First-principles data

[r2SCAN+rVV10] Y4Ca3Te8 [C2/m]: density of electronic states at εF = 0.28 per eV per atom
[r2SCAN meta-GGA] GaCuPd6 [P4/mmm]: bare intraband plasma frequency ħω_p = 5.52 eV, plasmonic quality factor −ε1/ε2 at 633 nm = 0.61, solar absorptivity of the opaque material = 30 %, daylight transmittance of a 10 nm film = 26 %, spectral width of the hyperbolic regime = 0.00 eV, avg. Im ε_inter for λ from 800 to 2500 nm = 44
[r2SCAN meta-GGA] Ga7Zn5La [Imm2]: L* (CIELAB colour) = 91, CIELAB red-green coordinate a* = 1, yellowness (b*) = 1, C* = 1
[r2SCAN meta-GGA] Pt6IrNi [I4/mmm]: ε″ (interband, 0.5 eV) = 207, ε″ (interband, 0.75 eV) = 118, ε″ (interband, 1 eV) = 69, ε″ (interband, 1.25 eV) = 52, ε″ (interband, 1.5 eV) = 39, ε″ (interband, 2 eV) = 26
[r2SCAN meta-GGA] Zr4TiFe5 [P4/mmm]: reflectance at a wavelength of 450 nm = 49 %, reflectance at a wavelength of 550 nm = 50 %, reflectance at a wavelength of 633 nm = 49 %, reflectance at a wavelength of 650 nm = 50 %
[r2SCAN meta-GGA] Hg2P2O7·2H2O [P-1]: occupation n_5d per Hg atom = 9.9, occupied Hg 5d band centre relative to the VBM = -4.39 eV, occupation n_1s per H atom = 0.4, occupied H 1s band centre relative to the VBM = -6.92 eV, occupation n_3p per P atom = 1.1, occupied P 3p band centre relative to the VBM = -5.29 eV
[r2SCAN meta-GGA] AuLa3 [Pnma]: net magnetization = 0.045 T, Fermi-level spin polarization = 10 %
[r2SCAN meta-GGA] Al3Ru4Zr [P4/mmm]: bare intraband plasma frequency ħω_p = 5.06 eV, unscreened plasma energy (minimum over polarisation directions) = 4.97 eV, solar absorptivity of the opaque material = 45 %, daylight transmittance of a 10 nm film = 42 %, avg. Im ε_inter for λ from 800 to 2500 nm = 24
[HSE06 hybrid DFT] GaInZnTe2Se2 [C2]: theoretical electronic band gap = 1.75 eV
[r2SCAN meta-GGA] RhMg3Y4 [P4/mmm]: occupation n_4d per Y atom = 2.3, Y 4d-band center vs. EF (occupied states) = -1.38 eV, occupation n_4d per Rh atom = 8.4, Rh 4d-band center vs. EF (occupied states) = -2.35 eV
[r2SCAN+U] ZnMn3(P2O7)2 [P21/c]: energy above the ground-state hull = 60 meV per atom, mass density = 3.87 g/cm³
[r2SCAN meta-GGA] Gd2NF3 [Ibam]: mean Gd spin moment together with the spin it induces in its surroundings = 7 μB
[r2SCAN meta-GGA] IrRhMg4Si2 [P-6m2]: L* (CIELAB colour) = 77, CIELAB red-green coordinate a* = -2, yellowness (b*) = -3, C* = 4
[r2SCAN+rVV10 shifted to the HSE06 gap] AlMnBa2S5 [Cmc21]: real part of the refractive index for E ∥ a at 589 nm = 2.50, refractive index along the b axis at 589 nm = 2.64, refractive index n in the crystallographic c direction at λ = 589 nm = 2.51
[r2SCAN meta-GGA] La4O2Se3 [C2/m]: volume-normalised absorption cross-section of a small spherical particle in water over 400–700 nm = 8.5 μm²/μm³, volume-normalised absorption cross-section of a small spherical particle in water over 700–1350 nm = 20 μm²/μm³
[r2SCAN meta-GGA] MnWN2 [Pbcm]: C11 = 542 GPa, C12 = 163 GPa, C13 = 104 GPa, C22 = 548 GPa, C23 = 105 GPa, C33 = 566 GPa